Calculated properties

1. InGaPBi [Cm]: SevenNet-l3i5 (machine-learned potential) softest optical mode frequency at q = 0 (negative if unstable) 27.88 1/cm
2. BaSrRu2O6 [Amm2]: MACE-MPA-0 (machine-learned potential) softest optical mode frequency at q = 0 (negative if unstable) 79.95 1/cm
3. CoGe2S4Zn [#123]: PET-OMat-S (machine-learned potential) softest optical mode frequency at q = 0 (negative if unstable) -199.8 1/cm
4. Sc2Pb2CP2 [P-6m2]: PET-OMAD-S (machine-learned potential) softest optical mode frequency at q = 0 (negative if unstable) 41.58 1/cm